| compound | theory | remark | hop frequency per pathway on the terrace at 25 °C [s⁻¹] | hop frequency per pathway on the terrace at 100 °C [s⁻¹] |
|---|---|---|---|---|
| single Mg adatom at a close-packed step of V(110) | transition-state theory on r²SCAN+rVV10 with PBEsol's prefactor | this method missed its lab check on barriers; the search for paths was incomplete; a saddle lies slightly off the traced path; the program warned about an electronic state | 2.9e+10 | 6.5e+10 |